surface obtained by adding 13.3 O atoms per nm² to bare Al(110), recoil ejection of O from the surface, kick along the outward normal to the O atom, which has 2 O-Al bonds to the surface and is outermost, 0.90 nm² cell at 0 K | RPBE on r2SCAN geometries (remark: the same calculation in r2SCAN missed its lab check on differences between elements' cohesive energies) | frozen-geometry removal energy E_rem of neutral O 8.41 eV
H-passivated Si(100)-2×1 (one H on every dimer atom) after H-to-I exchange at an areal density of 6.8 nm⁻², recoil ejection of I from the surface, kick along the outward normal to the I atom, which has 1 I-Si bond to the surface and is outermost, 1.18 nm² cell at 0 K | r2SCAN+rVV10 on r2SCAN geometries (remark: the same calculation in r2SCAN missed its lab check on differences between elements' cohesive energies) | frozen-geometry removal energy E_rem of neutral I 2.97 eV
surface obtained by adding 21.2 O atoms per nm² to bare W(110), recoil ejection of O from the surface, kick along the outward normal to the O atom, which has 1 O-W bond to the surface and is outermost, 0.85 nm² cell at 0 K | r2SCAN meta-GGA (remark: this method missed its lab check on differences between elements' cohesive energies) | frozen-geometry removal energy E_rem of neutral O 7.96 eV
Si0.5Ge0.5(100)-(2×1), with one H on each dimer atom, then modified (added O: 13.1 per nm²), recoil ejection of OH from the surface, kick along the outward normal to the group OH as a whole, which has 1 O-Si bond to the surface and whose O lies 0.26 Å below the highest atom, 1.22 nm² cell at 0 K | RPBE on r2SCAN geometries (remark: not checked against measurements) | ΔE for removal of neutral OH to infinity (all atoms frozen) 5.49 eV
rearranged amorphous SiO2 with free OH, then modified by adding 2.8 HCl per nm², recoil ejection of HCl from the surface, kick along the outward normal to the group HCl as a whole, which has no covalent bonds to the surface and whose Cl lies 1.35 Å below the highest atom, 1.45 nm² cell at 0 K | r2SCAN meta-GGA (remark: not checked against measurements; a learned potential made the glass) | ΔE for removal of neutral HCl to infinity (all atoms frozen) 0.71 eV
monoclinic HfO2(-111) with a hydroxylated surface of 2.3 μ1-OH and 2.3 bridging OH per nm², in which 3.1 OH per nm² were replaced by Br, recoil ejection of HfBr from the surface, kick along the outward normal to the group HfBr as a whole with ligands that it shared with its neighbours, which has 5 Hf-O, 1 Hf-Br and 1 Br-Hf bonds to the surface and whose Hf lies 2.05 Å below the highest atom, 1.31 nm² cell at 0 K | HSE06 on r2SCAN geometries (remark: not checked against measurements) | ΔE for removal of neutral HfBr to infinity (all atoms frozen) 21.10 eV
fluorinated MgO(111), with 13.1 bridging F per nm², recoil ejection of Mg from the surface, kick along the outward normal to the Mg atom, which has 3 Mg-O and 3 Mg-F bonds to the surface and lies 0.96 Å below the highest atom, 0.91 nm² cell at 0 K | HSE06 on r2SCAN geometries (remark: not checked against measurements) | frozen-geometry removal energy E_rem of neutral Mg 12.83 eV
pristine Ge(100) in the p(2×2) buckled-dimer reconstruction after an uptake of 0.8 HF nm⁻², recoil ejection of F from the surface, kick along the outward normal to the F atom, which has 1 F-Ge bond to the surface and is outermost, 1.28 nm² cell at 0 K | RPBE on r2SCAN geometries (remark: the same calculation in r2SCAN missed its lab check on differences between elements' cohesive energies) | frozen-geometry removal energy E_rem of neutral F 4.69 eV